First-principles data

With DFT-HSE06, we obtain for a neutral Ta vacancy (site 2 of 2) in Ta3PbS6 (P63/mcm) (40-atom cell, from the pure elements) (remark: doubtful: it includes the strain energy of another functional's geometry) a formation energy of 5.09 eV.

Calculations on Gaᵢ⁰ in InGa₅P₄As₂ (C222) (24-atom simulation cell, with respect to the elemental phases) with DFT-HSE06 (remark: doubtful: it includes the strain energy of another functional's geometry) yield a formation energy of 4.03 eV.

With DFT (LDA), we obtain for the (101) face of La₂Sc₄Ge₃O₂ (I4/mmm) (4.2 Å thick layer) (remark: doubtful: it includes the strain energy of another functional's geometry) a surface energy of 1.37 J/m².

With DFT-PBEsol, we obtain for Ag₂Ga₂GeO₆ (C2/m) an electron effective mass of 0.39 electron masses.

With OFR2, we obtain for Te_Cd in monteponite (CdO) (12.5% Te substitution) a density of states within about 0.4 eV of the Fermi level of 0.098 states/eV per atom.

Calculations on the (112̄0) face of VMo₃Ga₂C₂ (P3m1) (6.0 Å thick layer) with PET-MAD-S 1.6 (machine-learned potential) yield a surface energy of 2.44 J/m².

Calculations on a 2D sheet of HfTaSnSe₆ (Cm) (1L) with rVV10 yield a density of states within about 0.2 eV of the Fermi level of 0.293 states/eV per atom.

Calculations on Sc3GeTe2 (C2/c) with DFT-PBEsol yield an elastic Debye temperature of 328.4 K.